Calculated properties

## pyrite-type silicon diphosphide (001) surface, film 5.7 angstroms in thickness
PBEsol results
surface energy: 0.66 J/m²

## rhombohedral lithium metaniobate (11-20) surface (R3c), film 10.1 angstroms in thickness
PBEsol results
ionization potential: 7.17 eV

## TiVO4 (Pc)
PBEsol results
lowest optical phonon at the zone centre (negative if imaginary): 134.3 cm⁻¹

## SnSi5C2 (010) surface (Cm), film 8.9 angstroms in thickness
PBE results
mean distance to the nearest neighbour: 2.024 Å
distance between the film's outermost nuclei: 8.329 Å
shortest distance between two atoms: 1.797 Å

## Ti3TaSi8 (Cm), Zr at the Ti position (Zr_Ti) (site 1 of 2), 1 in every 6 substituted
PBE results
remark: doubtful: it includes the strain energy of another functional's geometry
substitution energy: -0.16 eV

## zinc blende indium mononitride (110) surface, film 10.6 angstroms in thickness
PBEsol results
computed band gap: 0.43 eV
expt.: bulk InN (zincblende, F-43m): band gap 0.61 eV (direct)

## SnGeSe2 (P21/m)
rev-vdW-DF2 results
volume: 25.6 Å³ per atom

## Ba2ZrTiO6 (Fm-3m)
WC results
volume: 13.5 Å³ per atom

## monoclinic CoSb2 (P21/c), (001) surface, 8.8 Å film
PBE results
mean distance to the nearest neighbour: 2.473 Å
distance between the film's outermost nuclei: 6.723 Å
shortest distance between two atoms: 2.440 Å

## Al2In4As5P (P1)
PBEsol+D3 results
mean electron mass: 0.03 electron masses

## KNaTiF6 (F-43m), Ba at the K position (Ba_K), 1 in every 4 substituted
PBE results
computed widest gap near the Fermi level: 4.887 eV
computed gap between filled and empty levels: 0.000 eV

## VPBr (P6_3mc), two-dimensional structure, layer number N = 1
LDA results
density of states within about 0.2 eV of the Fermi level: 1.045 states/eV per atom
largest spin moment on one atom: 0.045 μB